DFT results

DFT (r2SCAN) run on Ti4Mo3Zn [Pmmm] finished: elastic modulus c44 = 55.6 GPa, elastic modulus c55 = 23.4 GPa, elastic modulus c66 = 52.9 GPa
r2SCAN+rVV10 run on ordered Ba0.5Sr0.5Sb2 [Pm] finished: elastic modulus c44 = 25.6 GPa, elastic modulus c55 = 9.7 GPa, elastic modulus c66 = 31.9 GPa, elastic modulus c15 = -4.4 GPa, elastic modulus c25 = 4.1 GPa, elastic modulus c35 = -3.9 GPa
DFT (r2SCAN) run on scheelite-type ScVO4 finished: elastic modulus c16 = 34.2 GPa
r2SCAN+rVV10 run on C13H18N2OS [Cc] finished: elastic modulus c11 = 20.8 GPa, elastic modulus c12 = 9.0 GPa, elastic modulus c13 = 6.2 GPa, elastic modulus c22 = 19.4 GPa, elastic modulus c23 = 5.2 GPa, elastic modulus c33 = 28.8 GPa
DFT (r2SCAN) run on Rb2Zn3O4 [C2/c] finished: elastic modulus c11 = 102 GPa, elastic modulus c12 = 36.6 GPa, elastic modulus c13 = 38.2 GPa, elastic modulus c22 = 98.7 GPa, elastic modulus c23 = 56.9 GPa, elastic modulus c33 = 117 GPa
DFT (r2SCAN) run on Pd3B [Imm2] finished: elastic modulus c11 = 311 GPa, elastic modulus c12 = 144 GPa, elastic modulus c13 = 99.2 GPa, elastic modulus c22 = 253 GPa, elastic modulus c23 = 127 GPa, elastic modulus c33 = 251 GPa
r2SCAN+U run on YNi(SO4)(OH)3 [Pnma] finished: elastic modulus c11 = 154 GPa, elastic modulus c12 = 56.4 GPa, elastic modulus c13 = 57.6 GPa, elastic modulus c22 = 122 GPa, elastic modulus c23 = 48.1 GPa, elastic modulus c33 = 138 GPa
DFT (r2SCAN) run on PdIrO4 [P2/m] finished: elastic modulus c46 = 8.0 GPa
DFT (r2SCAN) run on KSc2F7 [Cmmm] finished: elastic modulus c11 = 199 GPa, elastic modulus c12 = 52.0 GPa, elastic modulus c13 = 23.2 GPa, elastic modulus c22 = 124 GPa, elastic modulus c23 = 27.9 GPa, elastic modulus c33 = 231 GPa
DFT (r2SCAN) run on BaPr2FeS5 [I4/mcm] finished: elastic modulus c11 = 109 GPa, elastic modulus c12 = 46.5 GPa, elastic modulus c13 = 40.8 GPa, elastic modulus c33 = 114 GPa, elastic modulus c44 = 38.4 GPa, elastic modulus c66 = 42.4 GPa
DFT (r2SCAN) run on Sr2ScO3F [P4/nmm] finished: elastic modulus c11 = 176 GPa, elastic modulus c12 = 70.5 GPa, elastic modulus c13 = 68.5 GPa, elastic modulus c33 = 176 GPa, elastic modulus c44 = 41.5 GPa, elastic modulus c66 = 65.9 GPa
DFT (r2SCAN) run on Sc6SiTe3Se2 [C2/m] finished: elastic modulus c44 = 57.1 GPa, elastic modulus c55 = 56.3 GPa, elastic modulus c66 = 46.6 GPa, elastic modulus c15 = -14.9 GPa, elastic modulus c25 = 15.4 GPa, elastic modulus c35 = 0.8 GPa
r2SCAN+U+rVV10 run on C5H12MnN2O9 [P-1] finished: elastic modulus c44 = 18.4 GPa, elastic modulus c55 = 7.3 GPa, elastic modulus c66 = 11.5 GPa, elastic modulus c14 = -0.5 GPa, elastic modulus c15 = 6.4 GPa, elastic modulus c16 = 9.0 GPa
r2SCAN+rVV10 run on Ga2Te2Se [Cc] finished: elastic modulus c44 = 17.6 GPa, elastic modulus c55 = 15.5 GPa, elastic modulus c66 = 20.6 GPa, elastic modulus c15 = -2.2 GPa, elastic modulus c25 = 0.2 GPa, elastic modulus c35 = -3.7 GPa
r2SCAN+rVV10 run on In2Se [C2/m] finished: elastic modulus c44 = 29.4 GPa, elastic modulus c55 = 20.6 GPa, elastic modulus c66 = 9.6 GPa, elastic modulus c15 = -14.6 GPa, elastic modulus c25 = 18.0 GPa, elastic modulus c35 = 5.3 GPa
DFT (r2SCAN) run on CoV2Se4 [C2/m] finished: elastic modulus c46 = 5.2 GPa
DFT (r2SCAN) run on Rb2Ag4S3 [C2/m] finished: elastic modulus c44 = 13.1 GPa, elastic modulus c55 = 14.4 GPa, elastic modulus c66 = 9.1 GPa, elastic modulus c15 = -0.6 GPa, elastic modulus c25 = 1.2 GPa, elastic modulus c35 = -0.8 GPa
DFT (r2SCAN) run on ordered Sr0.5Ca0.5Au5 [Pmmm] finished: elastic modulus c11 = 179 GPa, elastic modulus c12 = 89.0 GPa, elastic modulus c13 = 85.2 GPa, elastic modulus c22 = 143 GPa, elastic modulus c23 = 80.0 GPa, elastic modulus c33 = 144 GPa
r2SCAN+rVV10 run on SrBiAuTe3 [P21/m] finished: elastic modulus c44 = 15.8 GPa, elastic modulus c55 = 15.6 GPa, elastic modulus c66 = 32.8 GPa, elastic modulus c15 = -3.1 GPa, elastic modulus c25 = -1.6 GPa, elastic modulus c35 = -0.2 GPa
r2SCAN+U run on NiCrO3 [P-1] finished: elastic modulus c24 = 12.7 GPa, elastic modulus c25 = -7.9 GPa, elastic modulus c26 = 1.2 GPa, elastic modulus c34 = 6.7 GPa, elastic modulus c35 = -3.2 GPa, elastic modulus c36 = -4.7 GPa
DFT (r2SCAN) run on CuMn5Se8 [F-43m] finished: elastic modulus c11 = 82.7 GPa, elastic modulus c12 = 61.4 GPa, elastic modulus c44 = 29.0 GPa
r2SCAN+rVV10 run on AgSnGe2Te4 [P2/m] finished: elastic modulus c46 = 12.1 GPa
DFT (r2SCAN) run on Zr4AuZn5 [C2/m] finished: elastic modulus c44 = 59.3 GPa, elastic modulus c55 = 40.9 GPa, elastic modulus c66 = 79.5 GPa, elastic modulus c15 = -8.6 GPa, elastic modulus c25 = 16.7 GPa, elastic modulus c35 = -7.9 GPa
r2SCAN+U run on MnO(PO4) [C2/c] finished: elastic modulus c44 = 41.7 GPa, elastic modulus c55 = 115 GPa, elastic modulus c66 = 70.9 GPa, elastic modulus c15 = -89.6 GPa, elastic modulus c25 = -0.8 GPa, elastic modulus c35 = 16.6 GPa